{"formula": "Pt2CuAl", "sg": "P4/mmm, tetragonal", "case": "Pt-site Li, site fraction 1/16", "xc": "HSE06", "N(E) within ~0.4 eV of EF [states/eV per atom]": 0.175}
{"formula": "CrZn4", "sg": "I4/m, tetragonal", "xc": "GGA-PBEsol", "bulk modulus K [GPa]": 99}
{"formula": "Ni3Cu4", "sg": "I4/mmm, tetragonal", "case": "neutral Ni-site vacancy (next to 4 Cu and 8 Ni), supercell of 35 atoms", "xc": "r²SCAN", "mean radial shift ⟨Δr⟩ of the defect's first neighbours (negative if inward) [Å]": -0.026, "largest displacement of a host atom [Å]": 0.055}
{"formula": "Sc6MnAs2", "sg": "P-62m, hexagonal", "xc": "PET-OMat-S (machine-learned potential)", "remark": "without LO-TO splitting", "maximum zone-center phonon frequency (no LO-TO splitting) [cm⁻¹]": 256}